DFT results

hcp Sc (P6$_3$/mmc) / r2SCAN+rVV10 / Fermi velocity averaged over the Fermi surface 2.380 10⁵ m/s
NiSb (P63/mmc), on the lattice of NiAs / r2SCAN+rVV10 (remark: doubtful) / Fermi velocity averaged over the Fermi surface 9.523 10⁵ m/s
α-Ti (P6$_3$/mmc), under biaxial strain of -3.6% in the (0001) plane, other dimensions fixed / DFT-PBEsol (remark: doubtful) / Fermi velocity averaged over the Fermi surface 2.636 10⁵ m/s
InAlNSb (R3m), keeping the InGaNSb lattice / PBE+D3(BJ) (remark: doubtful) / Fermi velocity averaged over the Fermi surface 4.252 10⁵ m/s
D022 VAl$_3$ (I4/mmm) / DFT (r2SCAN) / Fermi velocity averaged over the Fermi surface 2.342 10⁵ m/s
hcp Re (P6$_3$/mmc), at 2.5 GPa / optB88-vdW (remark: doubtful) / Fermi velocity averaged over the Fermi surface 5.106 10⁵ m/s
Au$_2$AgIn (P3m1) / DFT (LDA) / Fermi velocity averaged over the Fermi surface 10.45 10⁵ m/s
ZnPt (Pm$\bar{3}$m) / DFT-PBE (remark: doubtful) / Fermi velocity averaged over the Fermi surface 6.172 10⁵ m/s
B2 PdMg / DFT (r2SCAN) (remark: doubtful) / Fermi velocity averaged over the Fermi surface 6.478 10⁵ m/s
LiAg (Pm$\bar{3}$m), keeping the ScAg lattice / rSCAN (remark: doubtful) / Fermi velocity averaged over the Fermi surface 9.514 10⁵ m/s
B2 TiOs / DFT-PBE (remark: doubtful) / Fermi velocity averaged over the Fermi surface 6.354 10⁵ m/s
RuCu2Al (F-43m), on the lattice of NiCu2Al / WC / Fermi velocity averaged over the Fermi surface 5.651 10⁵ m/s
ordered Mo$_{0.5}$W$_{0.5}$C (P$\bar{3}$m1) / DFT (LDA) (remark: doubtful) / Fermi velocity averaged over the Fermi surface 3.640 10⁵ m/s
VN (P-6m2), on the lattice of TaN / DFT-PBEsol / Fermi velocity averaged over the Fermi surface 2.083 10⁵ m/s
AlCu$_3$ (Pmmm), keeping the NiCu$_3$ lattice / DFT-PBE (remark: doubtful) / Fermi velocity averaged over the Fermi surface 9.749 10⁵ m/s
TiS (P$\bar{6}$m2) / revTPSS / Fermi velocity averaged over the Fermi surface 2.399 10⁵ m/s
CsCl-type CaCd / DFT (r2SCAN) (remark: doubtful) / Fermi velocity averaged over the Fermi surface 7.189 10⁵ m/s
TaGa$_3$ (I4/mmm), keeping the TaAl$_3$ lattice / vdW-DF (remark: doubtful) / Fermi velocity averaged over the Fermi surface 3.646 10⁵ m/s
α-NiS / DFT (LDA) (remark: doubtful) / Fermi velocity averaged over the Fermi surface 3.522 10⁵ m/s
RhCuAl$_2$ (P3m1), keeping the AgCuAl$_2$ lattice / DFT-PBEsol / Fermi velocity averaged over the Fermi surface 5.362 10⁵ m/s / unscreened plasma energy averaged over polarisation directions 6.258 eV / intraband plasma energy for polarisation parallel to the basal plane 6.195 eV / Drude ħω_p (c-axis component) 6.383 eV / mean ρ$_0$ × λ over crystal directions 8.677 10⁻¹⁶ Ω m² / (ρλ)_ab 8.408 10⁻¹⁶ Ω m²
NiCu (I4$_1$/amd) / DFT-PBEsol / Fermi velocity averaged over the Fermi surface 2.052 10⁵ m/s
Al$_2$Sn (Fm$\bar{3}$m) / DFT-PBE / Fermi velocity averaged over the Fermi surface 7.895 10⁵ m/s
CsCl-type PdCu / DFT (r2SCAN) / Fermi velocity averaged over the Fermi surface 4.452 10⁵ m/s / unscreened plasma energy averaged over polarisation directions 5.992 eV / mean ρ$_0$ × λ over crystal directions 9.633 10⁻¹⁶ Ω m²
AuCu3-type ScGa$_3$ / DFT-PBE (remark: doubtful) / Fermi velocity averaged over the Fermi surface 6.424 10⁵ m/s
GaAu (P4/nmm) / DFT-PBE (remark: doubtful) / Fermi velocity averaged over the Fermi surface 8.676 10⁵ m/s
NiCu3 (Pm-3m) / DFT (r2SCAN) (remark: doubtful) / Fermi velocity averaged over the Fermi surface 4.578 10⁵ m/s
hcp La / DFT (r2SCAN) (remark: doubtful) / Fermi velocity averaged over the Fermi surface 3.134 10⁵ m/s
AsAlNSb (R3m), keeping the InAlNSb lattice / DFT-PBEsol (remark: doubtful) / Fermi velocity averaged over the Fermi surface 6.329 10⁵ m/s
Ag3Sn (Pm-3m) / DFT-PBE (remark: doubtful) / Fermi velocity averaged over the Fermi surface 11.76 10⁵ m/s
γ-CuTi-type TiAg, -1.5% isotropic strain within the (001) plane / DFT (r2SCAN) (remark: doubtful) / Fermi velocity averaged over the Fermi surface 2.690 10⁵ m/s / strain energy 3.928 meV atom⁻¹
ordered W$_{0.5}$Mo$_{0.5}$ (P4/nmm) / DFT (LDA) (remark: doubtful) / Fermi velocity averaged over the Fermi surface 5.108 10⁵ m/s
SbIn (Pm-3m), on the lattice of RhIn / DFT-PBEsol / Fermi velocity averaged over the Fermi surface 16.96 10⁵ m/s